First-principles data

At the PBEsol on HSE06 geometries level, N on O's site next to Sr on Zr's site in monoclinic ZrO2 (space group P21/c) (charge +2, spin 1/2, on the O site with 3 Zr at a mean 2.09 Å, about C1 symmetry, nucleus: Zr with 6 O at 2.07 to 2.20 Å and 1 N at 2.41 Å, 2.41 Å from the atom with the most spin) (remark: the isotropic part is numerically unsure by about 3 MHz; the isotropic part lacks core polarization) shows an isotropic ⁹¹Zr hyperfine coupling a of 6.05 MHz.
At the DD-PBE0 on HSE06 geometries level, N at the O position complexed with Ta at the Hf position in hafnium zirconium oxide HfZrO₄ (space group Pc, #7) (polar orthorhombic phase, Hf and Zr in alternate (001) planes, charge -1, spin 1/2, on the O site with 2 Hf and 2 Zr at a mean 2.19 Å, about C1 symmetry, nucleus: Zr with 7 O at 2.04 to 2.25 Å, 3.46 Å from the atom with the most spin) (remark: hardly checked against measurements for such a metal; the isotropic part is numerically unsure by about 3 MHz; the isotropic part lacks core polarization) shows an isotropic ⁹¹Zr hyperfine coupling a of -12.2 MHz.